At the PBEsol level, a Ga dopant on a Pt site (site 3 of 3) in Al3Pt4La2Si [C222, orthorhombic] (1-in-12 replacement) shows a DOS within ~0.4 eV of EF of 0.570 states/eV per atom.
According to PBEsol, the (10-10) face of AlIn5As6 [P31m, trigonal] (film 12.7 angstroms in thickness) has an ionization potential of 4.99 eV.
According to HSE06, the (11-20) face of CuAg3Co2 [P3m1, trigonal] (film 8.1 angstroms in thickness) has a workfunction of 4.03 eV.
According to MACE-MPA-0 (machine-learned potential), the (110) face of Zn2ZrY [P4/mmm, tetragonal] (film 7.2 angstroms in thickness) has a surface formation energy of 1.13 J/m^2.
According to PBEsol, the (110) face of AlMnCrTi [F-43m, cubic] (film 6.3 angstroms in thickness) (remark: doubtful) has a DOS within ~0.2 eV of EF of 1.177 states/eV per atom, a spin polarization ratio near the Fermi energy of -11.82 % and a max. atomic spin moment ms of 2.662 μ_B.
According to HSE06, a Zr dopant on a La site in FeLa2NaO6 [R-3, rhombohedral] (1-in-6 replacement) has a computed HOMO-LUMO gap of 1.189 eV, a net magnetic moment of the simulation cell (spin only) of 8 μ_B and a max. atomic spin moment ms of 2.767 μ_B.
At the r2SCAN-L level, the (101) face of ordered Sr0.5Ca1.5Zn [P4/mmm, tetragonal] (film 14.3 angstroms in thickness) (remark: doubtful: it includes the strain energy of another functional's geometry) shows a surface formation energy of 0.68 J/m^2.
At the HSE06 level, a Ta dopant on a Zr site (8-fold site) in Rh3MnZr4 [P4/mmm, tetragonal] (1-in-16 replacement) shows a DOS within ~0.4 eV of EF of 0.560 states/eV per atom.
At the r2SCAN+rVV10 level, AlSc2Ag3O6 [C2/m, monoclinic] (remark: doubtful: it includes the strain energy of another functional's geometry) shows a formation enthalpy of -2.44 eV/atom.
At the SCAN0 level, Sb2STe2 [P2/m] (remark: doubtful) shows a computed energy band gap of 0.80 eV.
According to PBEsol, Al6Cu2Ir3Co3 [Pm, monoclinic] has an average nearest-neighbor distance around Co (CN = 12) of 2.625 Å and an average nearest-neighbor distance around Ir (CN = 12) of 2.633 Å.
At the r2SCAN level, a neutral Si antisite on the Mn site (next to 11 Mn and 1 Si) in Mn8Si [I4/mmm, tetragonal] (simulation box of 27 atoms) (remark: doubtful: two programs disagree under PBEsol) shows a DOS within ~0.4 eV of EF of 0.709 states/eV per atom and a net magnetic moment of the simulation cell (spin only) of 4.952 μ_B.
At the HSEsol+SOC level, a (001) surface slab of Cu3Au2 (thickness ≈ 15 Å) shows a workfunction of 4.94 eV.
At the r2SCAN level, a neutral Li vacancy in LiAgCl2 [I-42d] (32-atom cell) shows an average nearest-neighbor outward relaxation at the defect site of -0.080 Å and a largest atomic shift in the host crystal of 0.404 Å.
At the r2SCAN level, the (11-20) surface of Hf2PSe [R3m] (7.2 Å film) shows a DOS within ~0.2 eV of EF of 0.506 states/eV per atom.
According to PBEsol, NiPtAg4Cu10 [Pm] has a volume per atom of 13.0 Å3/atom.